Computed values

Calculations on dissociation of adsorbed W(C₂H₅) into W* and C₂H₅* on W(110) with rev-vdW-DF2 yield a length of the breaking W-C bond in the transition state of 2.72 Å, a ν‡ (magnitude of the imaginary frequency, fixed slab) of 141 cm-1, a transition-state net Bader charge of the adsorbate of -0.51 e and a ZPE difference between transition state and initial state of -0.02 eV.